Simulation summary

cubic Ni3Si (space group Pm-3m), chromium interstitial migration by PBEsol on r²SCAN geometries → magnetic moment of Cr (at the transition state) 0.62 μB
tetragonal Ti2CN (space group I41/amd), chromium diffusing by the vacancy mechanism, ordered compound, not a random alloy, X_Ti–V_Ti pair (X = migrating atom) by optB86b-vdW on r²SCAN geometries → magnetic moment of Cr (at the transition state) 0.63 μB
NbC (space group Fm-3m), Cr migration by the vacancy mechanism, on Nb's site, paired with a vacancy of Nb by optB86b-vdW on r²SCAN geometries → magnetic moment of Cr (at the transition state) 0.11 μB